Calculated properties

Ti3Ni2Si3 (Cmcm) / DFT-r2SCAN / B_0: 176 GPa
CaO3 (Aea2) / DFT-r2SCAN / B_0: 81 GPa
Ca2Ag3Ga (Cm) / DFT-r2SCAN / B_0: 56 GPa
CeCdTl (P63/mmc) / DFT-r2SCAN / B_0: 53 GPa
CaZrTaIr2 (I-4m2) / DFT-r2SCAN / B_0: 146 GPa
Mg3Rh4Ga (P4/mmm) / DFT-r2SCAN / B_0: 147 GPa
γ-LiV2O5 / r2SCAN+U / B_0: 74 GPa
Y2Ni2Ir2P3 (I-4m2) / DFT-r2SCAN / B_0: 172 GPa
GdMg2Ag (Fm-3m) / DFT-r2SCAN / B_0: 50 GPa
Pd9GaSn2 (P4/mmm) / DFT-r2SCAN / B_0: 169 GPa
SrAu2S2 (I4_1/amd) / r2SCAN+rVV10 / B_0: 46 GPa
CaTiTeO6 (P-31c) / DFT-r2SCAN / B_0: 111 GPa
Cs(C2HO4)(C2H2O4)·2H2O (P-1) / r2SCAN+rVV10 / B_0: 23 GPa
TiIrAuZn (P4mm) / DFT-r2SCAN / B_0: 172 GPa
Ti4RhIr (P4/mmm) / DFT-r2SCAN / B_0: 184 GPa
CaRu2CP (Cmcm) / DFT-r2SCAN / B_0: 177 GPa